Simulation summary

Task: estimate the HSE06+D3(BJ) result for interstitial H near the interface of amorphous Al2O3 on SnO(001) (depth 0.0 Å in SnO from interface 1, O-bonded (1) at charge +1, Sn-bonded (1) at charge -1) (remark: one site in one model; a metastable level; includes a wider rearrangement of the stack; the H stays a proton, with its electrons on the stack's own atoms; this method missed its lab check).
Answer: (0/-1) charge transition level above the VBM of SnO 0.22 eV, trap level (0/-1) below EC of SnO 0.03 eV, thermodynamic transition level ε(0/-1) relative to the valence band maximum of amorphous Al₂O₃ 3.21 eV and depth of the (0/-1) defect level below the conduction band edge of amorphous Al₂O₃ 2.23 eV